Task: estimate the DFT-PBEsol result for diamond (C).
Answer: lattice thermal conductivity at room temperature, averaged over x, y and z 2353 W m-1 K-1 and directionally averaged lattice thermal conductivity at room temperature without isotope scattering 3247 W m-1 K-1
As measured, C (Fd-3m) has a thermal conductivity of 2100 W/(m K) (diamond, 298 K, CVD-grown).

Q: What does PET-MAD-S 1.6+D3(BJ) (machine-learned potential) give for ordered Na2Se0.5S0.5 (No. 123)?
A: The lattice thermal conductivity at room temperature, averaged over x, y and z is 5.026 W m-1 K-1, the κ_L perpendicular to c at room temperature is 5.267 W m-1 K-1, the lattice contribution to the c-axis thermal conductivity at room temperature is 4.543 W m-1 K-1 and the directionally averaged lattice thermal conductivity at room temperature without isotope scattering is 5.077 W m-1 K-1.

Task: estimate the DFT-PBEsol result for In4P3Sb (R3m) (remark: doubtful).
Answer: lattice thermal conductivity at room temperature, averaged over x, y and z 10.60 W m-1 K-1, κ_L perpendicular to c at room temperature 12.61 W m-1 K-1, lattice contribution to the c-axis thermal conductivity at room temperature 6.571 W m-1 K-1 and directionally averaged lattice thermal conductivity at room temperature without isotope scattering 10.64 W m-1 K-1

Q: What does PET-MAD-S 1.6 (machine-learned potential) give for Mg3CdTe4 (P-43m) (-0.5% uniaxial strain along [111])?
A: The lattice thermal conductivity at room temperature, averaged over x, y and z is 7.008 W m-1 K-1, the κ_L perpendicular to c at room temperature is 7.057 W m-1 K-1, the lattice contribution to the c-axis thermal conductivity at room temperature is 6.910 W m-1 K-1 and the directionally averaged lattice thermal conductivity at room temperature without isotope scattering is 7.206 W m-1 K-1.